compound  space group  system  method  remark  result
Cd4HgS3Te2  #8  Sb incorporated on the Te sublattice (Sb_Te) (site 1 of 2), 1/6 substitution  OFR2  doubtful  total magnetization of the cell 0.117 Bohr magnetons; largest atomic spin magnetic moment 0.025 Bohr magnetons
Mo4Cr2S4AsSe7  #6  dopants close together  HSE12s  doubtful  total magnetization of the cell 8 Bohr magnetons
monazite-type LaAsO4  -  Ge incorporated on the As sublattice (Ge_As), 1/4 substitution  PBEsol  -  total magnetization of the cell 1 Bohr magnetons; largest atomic spin magnetic moment 0.318 Bohr magnetons
Ba2F2BrI  #99  neutral Ba-site vacancy (V_Ba) (site 1 of 2), 24-atom simulation cell  r2SCAN  -  total magnetization of the cell 2 Bohr magnetons; largest atomic spin magnetic moment 1.053 Bohr magnetons
CaInCl3  #63  Hg incorporated on the In sublattice (Hg_In), 1/6 substitution  r²SCAN+rVV10  -  total magnetization of the cell 1 Bohr magnetons; largest atomic spin magnetic moment 0.478 Bohr magnetons
PtAgO2  #12  Ir incorporated on the Pt sublattice (Ir_Pt), 1/6 substitution  N12  doubtful: the moment doesn't fit the electron count, so bands are partly filled on this k-mesh  total magnetization of the cell 0.694 Bohr magnetons; largest atomic spin magnetic moment 0.296 Bohr magnetons
Al2B5N7  #8  Cd incorporated on the Al sublattice (Cd_Al), 1/6 substitution  MS-B86bl  -  total magnetization of the cell 0.999 Bohr magnetons; largest atomic spin magnetic moment 0.194 Bohr magnetons
Sc2SiO5  #141  neutral Sc-site vacancy (V_Sc), 32-atom simulation cell  BEEF-vdW  -  total magnetization of the cell 2.999 Bohr magnetons; largest atomic spin magnetic moment 0.470 Bohr magnetons
Zn2SiO4 phase II  -  Pd incorporated on the Zn sublattice (Pd_Zn), 1/12 substitution  WC  -  total magnetization of the cell 2 Bohr magnetons; largest atomic spin magnetic moment 1.282 Bohr magnetons
In5Ga2As7  R3m  Ge substituting for Ga (site 1 of 2), 25% Ge  PBEsol+D3  doubtful  total magnetization of the cell 0.117 Bohr magnetons; largest atomic spin magnetic moment 0.052 Bohr magnetons
CsGaH4  #62  Sn incorporated on the Ga sublattice (Sn_Ga), doped with 12.5% tin  PBEsol+D3(BJ)  -  total magnetization of the cell 1 Bohr magnetons; largest atomic spin magnetic moment 0.134 Bohr magnetons
Na2SrSnI6  #146  Te incorporated on the I sublattice (Te_I) (site 1 of 2), 1/18 substitution  TASK  -  total magnetization of the cell 1 Bohr magnetons; largest atomic spin magnetic moment 0.247 Bohr magnetons
SrCaMnSe3  #63  Cl incorporated on the Se sublattice (Cl_Se) (6-fold site), 1/18 substitution  PBEsol  not the ground state  total magnetization of the cell 29 Bohr magnetons; largest atomic spin magnetic moment 4.015 Bohr magnetons
Ba3P2O8  R-3m  Sc substituting for Ba (6-fold site), 8.33% Sc  PBEsol  -  total magnetization of the cell 1 Bohr magnetons
MgAl2Se4  #121  Sb incorporated on the Se sublattice (Sb_Se), 1/20 substitution  LDA  -  total magnetization of the cell 0.997 Bohr magnetons; largest atomic spin magnetic moment 0.269 Bohr magnetons
TeAsI  #12  neutral As-site vacancy (V_As), 36-atom simulation cell  r²SCAN+D3(BJ)-ATM  doubtful: the moment doesn't fit the electron count, so bands are partly filled on this k-mesh  total magnetization of the cell 0.753 Bohr magnetons; largest atomic spin magnetic moment 0.313 Bohr magnetons
rhombohedral In2O3  -  As incorporated on the O sublattice (As_O), 1/24 substitution  r2SCAN  -  total magnetization of the cell 1 Bohr magnetons; largest atomic spin magnetic moment 0.382 Bohr magnetons
BN  F-43m  neutral N interstitial, 54-atom cell  r2SCAN  -  total magnetization of the cell 1 Bohr magnetons; largest atomic spin magnetic moment 0.338 Bohr magnetons
3C-SiC  #216  vanadium incorporated on the Si sublattice, 1/27 substitution  PBEsol+SOC  -  total magnetization of the cell 0.927 Bohr magnetons; largest atomic spin magnetic moment 0.801 Bohr magnetons; largest orbital moment magnitude on any atom 0.020 Bohr magnetons
Y2MnSe4  I41/amd  S substituting for Se, 1 in 16  PBEsol  -  total magnetization of the cell 20 Bohr magnetons; largest atomic spin magnetic moment 4.256 Bohr magnetons
LiNi2IO6  #146  neutral Ni-site vacancy (V_Ni) (site 1 of 2), 40-atom simulation cell  r2SCAN  -  total magnetization of the cell 0.000 Bohr magnetons; largest atomic spin magnetic moment 1.715 Bohr magnetons
ilmenite-type LiNbO3  #148  Ge incorporated on the Li sublattice (Ge_Li), 1/8 substitution  AM05  doubtful: the moment doesn't fit the electron count, so bands are partly filled on this k-mesh  total magnetization of the cell 0.846 Bohr magnetons; largest atomic spin magnetic moment 0.106 Bohr magnetons
BaAl4O7  C2/c  Zn substituting for Al (site 2 of 2), 1 in 8  PBEsol  -  total magnetization of the cell 1 Bohr magnetons; largest atomic spin magnetic moment 0.175 Bohr magnetons
ZrMn6GaSn5  #187  neutral native Sn interstitial (Sn_i), 39-atom simulation cell  r2SCAN  doubtful  total magnetization of the cell 59.44 Bohr magnetons
Ca2SnO4  #55  B incorporated on the Sn sublattice (B_Sn), 1/4 substitution  r²SCAN+D3(BJ)  -  total magnetization of the cell 1 Bohr magnetons; largest atomic spin magnetic moment 0.482 Bohr magnetons
CaSO4  P6422  Na substituting for Ca, 1 in 6  r2SCAN  -  total magnetization of the cell 1 Bohr magnetons; largest atomic spin magnetic moment 0.071 Bohr magnetons
fluorite CaF2  -  O incorporated on the F sublattice (O_F), doped with 12.5% oxygen  HSE06  -  total magnetization of the cell 1 Bohr magnetons; largest atomic spin magnetic moment 0.897 Bohr magnetons
B3 BeTe  -  Si incorporated on the Te sublattice (Si_Te), 1/27 substitution  PBEsol  doubtful: the moment doesn't fit the electron count, so bands are partly filled on this k-mesh  total magnetization of the cell 1.25 Bohr magnetons; largest atomic spin magnetic moment 0.250 Bohr magnetons
K3ScV2O8  #164  Ba incorporated on the K sublattice (Ba_K) (12-fold site), doped with 16.7% barium  vdW-DF2  -  total magnetization of the cell 0.995 Bohr magnetons; largest atomic spin magnetic moment 0.273 Bohr magnetons
Ag2CdSiS3Se  Cm  Sb substituting for Se, 1 in 4  LDA  doubtful  total magnetization of the cell 0.493 Bohr magnetons; largest atomic spin magnetic moment 0.208 Bohr magnetons
AlH3  Cmcm  neutral H vacancy (site 4 of 4), 72-atom cell  PBEsol  -  total magnetization of the cell 1 Bohr magnetons; largest atomic spin magnetic moment 0.034 Bohr magnetons
FeSi2  Cmce  V substituting for Fe (site 2 of 2), 1 in 16  r2SCAN  -  total magnetization of the cell 1 Bohr magnetons; largest atomic spin magnetic moment 0.370 Bohr magnetons